Computed values

second transition state in the aqueous cleavage of the Si-H bond of Si-H on the dimer of a nine-atom cage cut from Si(100) and capped with H (a cluster model of silicon) by water, 3 further explicit waters, in pure water, associative path; at this point: Si-H breaks and 2 H transfers by ωB97M-V/SMD//B3LYP-D4 => Si-H Wiberg bond order (bond to the leaving group) 0.42, intrinsic atomic orbital charge on the central Si 0.53 e, intrinsic atomic orbital charge on the leaving H -0.31 e
dehydrated amorphous SiO2 surface exposing strained silicon atoms and bearing 1.4 free OH groups per square nanometer, surface O atom (bonded to O and Si; 0.7 Å below the adsorbate-free surface's top heavy atom; one of 2 alike) beside reacted F2 (split into 2 × F (on Si)), adsorbed at a surface density of 0.69 × 10¹⁴ per cm² by r2SCAN on r2SCAN+rVV10 geometries (remark: one small patch, and a learned potential made the glass; the surface is metastable, as it has a lower form; other products may be lower; less sure, as electrons probably drifted into a level that the hole pulls down) => Bader charge of O (with the core hole, counting its charge) -0.44 e
cubic HfO2 (111) slab model (space group P-43m, 5 cation layers, no substrate), at -3% biaxial strain, bare, held to its symmetry by r2SCAN+rVV10 (remark: this method missed its lab check; keeps its phase only while its symmetry is held) => change from the bulk in the spacing between cation layers 1 and 2 (counted from the polarization's positive face) -0.1 %, change from the bulk in the spacing between cation layers 2 and 3 (counted from the polarization's positive face) 0.1 %, change from the bulk in the spacing between cation layers 3 and 4 (counted from the polarization's positive face) -0.1 %, change from the bulk in the spacing between cation layers 4 and 5 (counted from the polarization's positive face) -2.3 %
pair of neutral Li and Ta atoms in vacuum, lowest-energy electronic solution found, vs. two non-interacting atoms by scalar-relativistic r2SCAN (remark: not checked against measurements; lacks spin-orbit coupling, which matters here) => interaction energy (2.2 Å apart) -0.774 eV
non-crystalline In–Ga–Zn oxide with [In]:[Ga]:[Zn] = 2:1:3, O atom (neighbours Zn at 1.90 Å (which has 4 O), Zn at 1.92 Å (5 O), In at 2.17 Å (6 O), Zn at 2.50 Å (5 O)), defect-free quenched configuration #1 by r2SCAN (remark: not checked against measurements; a learned potential made the glass) => initial-state O 1s binding-energy shift (relative to its element's mean in the defect-free film) -1.02 eV
gallium arsenide (GaAs), Ir interstitial defect (Ir_i), spin magnetic moments of 1 and 0 μB in charge states 0 and -1, respectively by r2SCAN (remark: such energies were too low in their lab check) => vertical photoionization energy (electron release from charge -1) 0.30 eV, vertical emission energy if radiative (hole capture at charge -1) 0.66 eV
(2×1)-reconstructed Si(100) surface with each dimer capped by one OH and one H and all OH on the same side of the row, band of the scissor of CH2 bonded to C and N (mixed with the antisymmetric deformation of CH3 bonded to C; antisymmetric deformation of CH3 bonded to N; 2 modes per cell) at the reacting site after the step O-H* + Hf(NEtMe)4 → O-Hf(NEtMe)3* + HNEtMe, 1.2 nm² surface cell by r2SCAN+rVV10 (remark: the product may have lower forms) => harmonic wavenumber (intensity-weighted mean) 1491 cm-1, harmonic wavenumber with D in place of H 1092 cm-1
gaseous [CuI]2, name: copper monoiodide dimer by ωB97M-V//ωB97X-D3(BJ) (remark: not checked against measurements) => adiabatic ionization energy 8.72 eV, adiabatic electron affinity (the anion is rearranged) 1.30 eV
RuF3/RuAl(100) (Al termination, CH3 precoverage 5.6 nm⁻²), supercell area of 1.07 nm² by RPBE//rev-vdW-DF2 (remark: the same calculation in rev-vdW-DF2 missed its lab check on clean surfaces; the layer rearranges into a higher form than its reference, and a lower one may exist) => adsorption energy (negative if bound) -5.31 eV
dissociation of an isolated GaHBr2 molecule into GaBr2 and H⁻ upon capture of a free electron by ωB97M-V//ωB97X-D3(BJ) (remark: not checked against measurements) => thermochemical threshold energy at 0 K 2.40 eV
anatase titanium dioxide, Mn substitutional on Ti (Mn_Ti), most stable configuration of each charge state by HSE06 (remark: the supercell may bias an open shell's anisotropy; not checked against measurements) => slope of the formation energy with tensile biaxial strain in the (001) plane (charge 0) 13 meV/%, slope of the formation energy with tensile strain under uniaxial stress along [100] (charge 0) 5 meV/%
gaseous BF(NH2), name: amidofluoroboron by ωB97M-V//ωB97X-D3(BJ) => B 2s share of the extra electron's orbital in the relaxed anion 38 %, B 2p share of the extra electron's orbital in the relaxed anion 32 %, H 1s share of the extra electron's orbital in the relaxed anion 6 %, F 2p share of the extra electron's orbital in the relaxed anion 5 %, share of the extra electron's orbital in the relaxed anion that lies outside the free atoms' occupied shells 15 %, root-mean-square radius of the extra electron's orbital in the relaxed anion 1.9 Å